DFT results

According to PET-OMat-S (machine-learned potential), rutile nickel fluoride (-0.8% axial strain in the [110] direction) has an E$_{strained}$ − E$_{unstrained}$ of 0.424 meV atom⁻¹ and a uniaxial stress (tension positive) of -1.478 GPa.
According to PBE+D3(BJ), TiAsCl [P3m1, No. 156] (biaxial ε$_{∥}$ = +3%, (0001) plane) has a lattice strain perpendicular to the (0001) planes of -1.370 %.
According to PBE, HgZnSeTe [R3m] (-1% uniaxial strain along [11-20]) has a lattice constant a of 4.404 angstrom, a unit cell dimension c of 21.48 angstrom, a density of 6.571 g cm⁻³, an average nearest-neighbour interatomic distance of 2.583 angstrom, a min. Te–1NN distance of 2.679 angstrom and a longest Te–neighbour distance in the first coordination sphere of 2.843 angstrom.
At the PBE level, NaCl-type tin selenide shows a G$_{Hill}$ of 29.78 GPa, an E$_{Hill}$ of 74.25 GPa, a C11 of 125.0 GPa, a C12 of 10.69 GPa, a C44 of 18.64 GPa and a Poisson's ratio ν$_{H}$ in the Hill approximation of 0.246. As measured, SnSe (Pnma) has a Young's modulus of 26.4 GPa (ultrasonic pulse echo). As measured, SnSe (α, Pnma) has a shear modulus of 16 GPa and a Poisson's ratio of 0.22.
At the PBEsol level, HfTiV$_{2}$O$_{8}$ [P2, No. 3] (at 1.5 GPa) shows a computed E$_{gap}$ of 0.00 eV.
At the LDA level, Cu4CoNiSn2 [Amm2] (+1.2% uniaxial strain along [001]) shows a mean atomic volume of 12.9 Å³/atom.
At the PBE level, HfZr2SiO8 [P-42m] (at 7.5 GPa) shows an electron effective mass of 2.16 mₑ.
At the PW91 level, AlBAsSb [R3m, No. 160] (biaxial ε$_{∥}$ = -0.75%, (0001) plane) shows a DOS within ~0.2 eV of E$_{F}$ of 0.183 states/eV per atom and an average band velocity magnitude at E$_{F}$ of 3.941 10⁵ m/s.
According to PBEsol, hexagonal GST124 (remark: doubtful) has a DOS within ~0.2 eV of E$_{F}$ of 0.309 states/eV per atom.
At the PBEsol level, SnSi5C6 [P3m1] (at 10 GPa) shows a lattice constant a of 3.111 angstrom, a unit cell dimension c of 15.36 angstrom, a density of 4.273 g cm⁻³, an average nearest-neighbour interatomic distance of 1.873 angstrom, a min. C–1NN distance of 1.817 angstrom and a longest C–neighbour distance in the first coordination sphere of 2.022 angstrom.
At the PW91 level, LiGaO$_{2}$ (lithium gallate) [P4/mmm, No. 123] shows a directionally averaged hole effective mass (harmonic mean) of 1.170 mₑ.
According to LAK, HfZr$_{2}$Ti$_{2}$N$_{5}$ [R3m, No. 160] (+1.5% biaxial (0001) strain at constant perpendicular cell length) has a DOS within ~0.2 eV of E$_{F}$ of 0.379 states/eV per atom.
According to RPBE, Ta$_{2}$NbW$_{2}$C$_{5}$ [R-3m, No. 166] (at 10 GPa) has a computed E$_{gap}$ of 0.00 eV.
According to PBEsol, ScCoO3 [P4mm] (at 3 GPa) has a magnetization M of 0.36 μB/atom.
According to LDA, In$_{2}$NP [P-3m1, No. 164] (remark: doubtful) has an average band velocity magnitude at E$_{F}$ of 6.480 10⁵ m/s.
According to PET-OMat-S (machine-learned potential), Li$_{2}$MnCoP$_{2}$ [P-4m2, No. 115] has an E$_{f}$ of -0.68 eV atom⁻¹.